An O atom (bonded to 1 In, 1 Ga and 2 Zn; 3.36 Å from the defect) at an O vacancy (charge +2; the missing O was bonded to 2 In and 1 Zn; nearest metals Zn at 2.0 Å, In at 2.5 Å, In at 2.6 Å, Zn at 2.8 Å and Zn at 3.0 Å) in amorphous phase of InGaZnO4 (270 K/ps quench) was studied in r2SCAN (remark: such values missed their lab check; a learned potential made the glass; includes a lasting rearrangement of the glass), where its ¹⁷O quadrupolar coupling constant C_Q equals 4.97 MHz and its quadrupolar asymmetry parameter η_Q equals 0.31.